Calculated properties

crystal & symmetry & method & formation energy from the elements [eV per atom] \\
\hline
RbZnAlP$_2$ & No. 66 & r2SCAN meta-GGA & -0.66 \\
PbSnGe$_2$Te$_4$ & No. 160 & r2SCAN+rVV10 & -0.19 \\